amorphous SiO2 with 4.1 OH per nm², band of the Hf-N stretch of N bonded to two C and Hf (the highest in wavenumber of 3 such; one mode per cell) at the reacting site after the step O-H* + Hf(NEtMe)4 → O-Hf(NEtMe)3* + HNEtMe, 1.5 nm² cell / r2SCAN+rVV10 (remark: not checked against measurements; one small patch, and a learned potential made the glass; the product may have lower forms) / per-cell infrared absorption intensity for light polarized normal to the surface 3.4 km/mol